Simulation summary

crystal  symmetry  method  bulk elastic modulus [GPa]
Y3MgC  Pm-3m  r2SCAN  70
Nd<sub>7</sub>ThB<sub>48</sub>  P4/mmm  r2SCAN  184
PbW<sub>2</sub>O<sub>6</sub>  Fm-3m  r2SCAN  239
CrVO<sub>2</sub>(OH)<sub>2</sub>  Pmn2<sub>1</sub>  r2SCAN+rVV10  143
YFe<sub>3</sub>IrAs<sub>12</sub>  R-3  PBEsol  137
HfCuSi  Pnma  PBEsol  168
VWCl6  P-31m  r2SCAN+U+rVV10  16
LiSc<sub>2</sub>Zn<sub>4</sub>Al  P4/mmm  PBEsol  78